Computed values

SrAg2PbBr6 (R-3) / r2SCAN+rVV10 shifted to the HSE06 gap / direct absorption onset at α = 1 μm⁻¹ 4.18 eV / calculated blueshift of the absorption onset from the bandgap 0.17 eV / direct absorption onset at α = 10 μm⁻¹ 4.27 eV / absorption coefficient at 589 nm from direct transitions 0.00 per μm / ideal solar cell efficiency for a 0.5 μm thick absorber with direct absorption only 0.0 %